Within HSE06 hybrid DFT, Sr2Ca4SeTe5 (C2/m, no. 12) is found to have an average bond length from Sr to its 6 closest atoms of 3.262 Å.
Within HSE06 hybrid DFT, Sr6SeTeS4 (C2) is found to have an average bond length from Sr to its 6 closest atoms of 3.099 Å.